DFT results

Task: estimate the ωB97X-D3(BJ) result for an intermediate of the gas-phase ligand exchange ScCl3 + BH3 → ScHCl2 + BH2Cl (singlet, with both the old and the new bonds).
Answer: B–Cl separation for the bond created by the reaction 1.98 Å and Mayer bond order of the B–Cl bond formed in the reaction 0.74

Q: What does ωB97X-D3(BJ) give for gaseous BCl2(OMe)⁻ (doublet, anion of: dichloro(methoxy)borane) (remark: the ion is at best metastable)?
A: The distance from central B to ligand Cl is 1.907 Å, the boron–oxygen distance is 1.409 Å, the angle subtended at B by two Cl atoms is 109 deg and the angle Cl-B-O is 113 deg.

Task: estimate the ωB97X-D3(BJ) result for the first-order saddle point on the gas-phase ligand-exchange pathway from BCl3 + SiH4 to BHCl2 + SiH3Cl (along the singlet reaction coordinate).
Answer: d(B–Cl) of the breaking bond 1.92 Å, Mayer bond order of the scissile boron–chlorine bond 0.85, d(Si–H) of the breaking bond 1.76 Å, Mayer bond order of the scissile silicon–hydrogen bond 0.38, incipient B–H bond distance 1.27 Å and Mayer bond order of the forming B-H bond 0.57

Q: What does PBE0-D3(BJ) give for gaseous [BCl2(NEtMe)]2?
A: The distance from the central B to the ligand Cl atom is 1.826 Å, the r_min(B–N), centre to ligand is 1.609 Å, the largest B-N separation between central B and a ligand N is 1.613 Å, the partial charge on the central B from IAO population analysis is 0.21 e, the Q_Bader of the central B is 2.08 e and the central atom–central atom distance is 2.203 Å.

Task: estimate the ωB97X-D3(BJ) result for gaseous BCl(OH)2⁺ (doublet, cation of: chlorodihydroxyborane).
Answer: boron–chlorine distance 1.962 Å, distance from central B to ligand O 1.310 Å, angle Cl-B-O 107 deg and angle subtended at B by two O atoms 147 deg

Task: estimate the ωB97X-D3(BJ) result for the transition structure for Mo(BCl2O)Cl5 formation by gas-phase addition of BCl3 to MoOCl4 (singlet pathway, elementary step 1 of 2).
Answer: B–Cl distance (bond broken in the reaction) 1.82 Å, Mayer bond index of the B-Cl bond that the reaction cleaves 1.02, Mo–Cl separation for the bond created by the reaction 2.85 Å, Mayer bond order of the Mo–Cl bond formed in the reaction 0.37, B–O separation for the bond created by the reaction 1.93 Å and Mayer bond order of the B–O bond formed in the reaction 0.36

Q: What does ωB97X-D3(BJ) give for the reactant complex of the gas-phase ligand exchange ScCp2Cl + BH3 → ScHCp2 + BH2Cl (singlet state)?
A: The B–Cl separation for the bond created by the reaction is 4.07 Å and the Mayer bond order of the B–Cl bond formed in the reaction is 0.00.

Q: What does ωB97X-D3(BJ) give for the metathesis reaction BCl3 + SiH4 → BHCl2 + SiH3Cl in the gas phase?
A: The R_B–Cl (reacting bond in reactant 1) is 1.74 Å, the Mayer bond index for the B-Cl bond that reacts in the first reactant is 1.33, the Hirshfeld partial charge on the B atom of the first reactant is 0.16 e, the second reactant's reacting Si–H bond length is 1.48 Å, the Si–H Mayer bond order in the second reactant (reacting bond) is 0.96 and the Si Hirshfeld charge (reactant 2) is 0.29 e.

Q: What does ωB97X-D3(BJ) give for a ligand-exchange intermediate for CuCl(g) + BH3(g) → CuH(g) + BH2Cl(g) (singlet, both breaking and forming bonds present)?
A: The B–Cl separation for the bond created by the reaction is 2.04 Å and the Mayer bond order of the B–Cl bond formed in the reaction is 0.69.

Task: estimate the ωB97X-D3(BJ) result for gaseous BCl(AsH3)⁺ (doublet, cation of: (arsine)chloroboron).
Answer: boron–chlorine distance 1.664 Å, boron–arsenic distance 2.052 Å and angle As-B-Cl 126 deg

Task: estimate the ωB97X-D3(BJ) result for the reactant complex of the gas-phase ligand exchange RuCl2(CO)3 + BH3 → RuHCl(CO)3 + BH2Cl (singlet).
Answer: B–Cl separation for the bond created by the reaction 3.30 Å and Mayer bond order of the B–Cl bond formed in the reaction 0.00

Q: What does ωB97X-D3(BJ) give for the gas-phase formation of BCl2NHNH2 and HCl from BCl3 and N2H4 by protonolysis?
A: The R_B–Cl (reacting bond in reactant 1) is 1.74 Å, the Mayer bond index for the B-Cl bond that reacts in the first reactant is 1.33, the Hirshfeld partial charge on the B atom of the first reactant is 0.16 e, the second reactant's reacting H–N bond length is 1.02 Å and the H–N Mayer bond order in the second reactant (reacting bond) is 0.99.

Q: What does ωB97X-D3(BJ) give for the gas-phase MoO2Cl2···BH3 adduct formed prior to ligand exchange to MoH(O)2Cl and BH2Cl (singlet state)?
A: The B–Cl separation for the bond created by the reaction is 3.64 Å and the Mayer bond order of the B–Cl bond formed in the reaction is 0.00.

Task: estimate the PBE0-D3(BJ) result for gaseous BCl3(NH2Me).
Answer: distance from the central B to the ligand Cl atom 1.828 Å, distance from the central B to the ligand N atom 1.612 Å, partial charge on the central B from IAO population analysis 0.14 e and Q_Bader of the central B 2.05 e

Q: What does ωB97X-D3(BJ) give for the reactant complex of the gas-phase ligand exchange Ni(tmeda)Cl2 + BH3 → NiH(tmeda)Cl + BH2Cl (triplet; tmeda: tetramethylethylenediamine)?
A: The B–Cl separation for the bond created by the reaction is 2.06 Å and the Mayer bond order of the B–Cl bond formed in the reaction is 0.62.

Q: What does ωB97X-D3(BJ) give for the gas-phase formation of BCl2OOH and HCl from BCl3 and H2O2 by protonolysis?
A: The R_B–Cl (reacting bond in reactant 1) is 1.74 Å, the Mayer bond index for the B-Cl bond that reacts in the first reactant is 1.33, the Hirshfeld partial charge on the B atom of the first reactant is 0.16 e, the second reactant's reacting H–O bond length is 0.97 Å and the H–O Mayer bond order in the second reactant (reacting bond) is 0.98.

Task: estimate the ωB97X-D3(BJ) result for the product adduct in the gas-phase ligand-exchange reaction of IrCl(CO)3 with BH3 to give IrH(CO)3 and BH2Cl (singlet state).
Answer: B–Cl separation for the bond created by the reaction 1.82 Å and Mayer bond order of the B–Cl bond formed in the reaction 1.12

Task: estimate the ωB97X-D3(BJ) result for the transition state of the gas-phase abstraction BCl3 + SiH3 → BCl2 + SiH3Cl (doublet path).
Answer: d(B–Cl) of the breaking bond 2.35 Å, Mayer bond order of the scissile boron–chlorine bond 0.37, incipient Si–Cl bond distance 2.13 Å and Mayer bond order of the forming Si-Cl bond 0.91

Q: What does ωB97X-D3(BJ) give for gaseous BCl2I⁺ (doublet, cation of: dichloroiodoborane)?
A: The distance from central B to ligand Cl is 1.689 Å, the boron–iodine distance is 2.218 Å, the angle subtended at B by two Cl atoms is 132 deg and the angle Cl-B-I is 114 deg.

Task: estimate the ωB97X-D3(BJ) result for the transition state for the gas-phase protolysis reaction BCl3 + (CH3)2NNH2 → BCl2NHN(CH3)2 + HCl (along the singlet reaction coordinate).
Answer: d(B–Cl) of the breaking bond 2.65 Å, Mayer bond order of the scissile boron–chlorine bond 0.34, d(H–N) of the breaking bond 1.19 Å, Mayer bond order of the scissile hydrogen–nitrogen bond 0.50, incipient B–N bond distance 1.52 Å and Mayer bond order of the forming B-N bond 1.02

Task: estimate the ωB97X-D3(BJ) result for gaseous BCl2Br⁻ (doublet, anion of: bromodichloroborane).
Answer: distance from central B to ligand Cl 1.840 Å, boron–bromine distance 2.025 Å, angle Br-B-Cl 112 deg and angle subtended at B by two Cl atoms 113 deg

Q: What does ωB97X-D3(BJ) give for the first-order saddle point on the gas-phase ligand-exchange pathway from PtCl2(CO)2 + BH3 to PtHCl(CO)2 + BH2Cl (along the singlet reaction coordinate)?
A: The incipient B–Cl bond distance is 2.00 Å and the Mayer bond order of the forming B-Cl bond is 0.68.

Task: estimate the ωB97X-D3(BJ) result for the transition state of the gas-phase ligand exchange BCl3 + Al(N(CH3)2)3 → BCl2N(CH3)2 + Al(N(CH3)2)2Cl (singlet pathway, elementary step 2 of 2).
Answer: B–Cl distance (bond broken in the reaction) 2.31 Å, Mayer bond index of the B-Cl bond that the reaction cleaves 0.45, Al–N distance (bond broken in the reaction) 2.04 Å, Mayer bond index of the Al-N bond that the reaction cleaves 0.54, B–N separation for the bond created by the reaction 1.52 Å and Mayer bond order of the B–N bond formed in the reaction 0.98

Task: estimate the ωB97X-D3(BJ) result for gaseous BCl(AsH3)⁻ (doublet, rearranged, anion of: (arsine)chloroboron).
Answer: boron–chlorine distance 1.872 Å and boron–arsenic distance 2.046 Å

Task: estimate the ωB97X-D3(BJ) result for the gas-phase ligand exchange BCl3 + Al(N(CH3)2)3 → BCl2N(CH3)2 + Al(N(CH3)2)2Cl.
Answer: R_B–Cl (reacting bond in reactant 1) 1.74 Å, Mayer bond index for the B-Cl bond that reacts in the first reactant 1.33, Hirshfeld partial charge on the B atom of the first reactant 0.16 e, second reactant's reacting Al–N bond length 1.78 Å, Al–N Mayer bond order in the second reactant (reacting bond) 1.11 and Al Hirshfeld charge (reactant 2) 0.58 e

Q: What does PBE0-D3(BJ) give for gaseous BCl?
A: The distance from the central B to the ligand Cl atom is 1.717 Å, the partial charge on the central B from IAO population analysis is -0.04 e and the Q_Bader of the central B is 0.76 e.

Task: estimate the ωB97X-D3(BJ) result for gaseous BCl(NMe2)⁻ (singlet, anion of: chloro(dimethylamido)boron).
Answer: boron–chlorine distance 1.960 Å, boron–nitrogen distance 1.439 Å and angle Cl-B-N 107 deg

Q: What does ωB97X-D3(BJ) give for a gas-phase WOCl4 + BCl3 → W(BCl2O)Cl5 addition intermediate (singlet, both breaking and forming bonds present)?
A: The B–Cl distance (bond broken in the reaction) is 2.03 Å, the Mayer bond index of the B-Cl bond that the reaction cleaves is 0.70, the W–Cl separation for the bond created by the reaction is 2.51 Å, the Mayer bond order of the W–Cl bond formed in the reaction is 0.60, the B–O separation for the bond created by the reaction is 1.48 Å and the Mayer bond order of the B–O bond formed in the reaction is 0.83.

Q: What does ωB97X-D3(BJ) give for BCl3 + SiHCl3 → BCl2SiCl3 + HCl (silylation, gas phase)?
A: The R_B–Cl (reacting bond in reactant 1) is 1.74 Å, the Mayer bond index for the B-Cl bond that reacts in the first reactant is 1.33, the Hirshfeld partial charge on the B atom of the first reactant is 0.16 e, the second reactant's reacting H–Si bond length is 1.47 Å and the H–Si Mayer bond order in the second reactant (reacting bond) is 0.94.

Task: estimate the ωB97X-D3(BJ) result for gaseous BCl(OMe)⁺ (singlet, cation of: chloro(methoxo)boron).
Answer: boron–chlorine distance 1.636 Å, boron–oxygen distance 1.222 Å and angle Cl-B-O 180 deg

Q: What does ωB97X-D3(BJ) give for the TS of the silylation BCl3(g) + Si2Cl6(g) → BCl2SiCl3(g) + SiCl4(g) (along the singlet reaction coordinate)?
A: The d(B–Cl) of the breaking bond is 1.83 Å, the Mayer bond order of the scissile boron–chlorine bond is 1.05, the scissile Si–Si bond length is 2.76 Å, the MBO(Si–Si) for the bond being broken is 0.42, the incipient B–Si bond distance is 2.37 Å and the Mayer bond order of the forming B-Si bond is 0.45.

Q: What does ωB97X-D3(BJ) give for the BCl3···SiCl3 pre-reaction complex for gas-phase abstraction leading to BCl2 + SiCl4 (doublet spin state)?
A: The B–Cl distance (bond broken in the reaction) is 1.78 Å, the Mayer bond index of the B-Cl bond that the reaction cleaves is 1.23, the Si–Cl separation for the bond created by the reaction is 3.07 Å and the Mayer bond order of the Si–Cl bond formed in the reaction is 0.09.